Computed values

When ordered NaBeAs0.25P0.75 in Imm2 is calculated with GGA-PBEsol (remark: doubtful), the static ε_r is 11.7. When IrMo3Zr2 in R-3m is calculated with PET-MAD-S 1.6 (machine-learned potential), the mean atomic volume is 17.8 Å3/atom. When Al4ZnSi in I41/amd is calculated with SevenNet-0 (machine-learned potential), the E_f is 0.05 eV atom⁻¹. When ordered In0.5Ga0.25Al0.25As0.75P0.25 in Cm ((001)-plane biaxial strain: +2%) is calculated with r²SCAN, the minimum optical phonon frequency ω_min at the Γ point (imaginary modes negative) is 56.22 cm^-1. When AlGa2P3 in C222 is calculated with PET-MAD-S 1.6+D3(BJ) (machine-learned potential), the E_f is -0.58 eV atom⁻¹. We ran r²SCAN on KNaSbH in P3m1 and found that its mass density is 2.623 g cm⁻³, its mean nearest-neighbour (NN) spacing is 2.444 Å, its unit-cell parameter a is 5.401 Å, its c-axis lattice parameter is 4.633 Å and its avg. 1NN shell distance (Sb site) is 1.743 Å. When Pt3Co in Pm-3m is calculated with r²SCAN, the computed band gap is 0.00 eV. When Te2SeSO8 in Cm is calculated with HSE (remark: doubtful: two programs disagree under PBEsol), the c-axis lattice parameter is 4.550 Å.